{"formula": "Mg4PbSeTe4", "sg": "I4/mmm, No. 139", "case": "at a pressure of 6 GPa", "xc": "HSE06", "mean atomic volume [Å3/atom]": 24.3}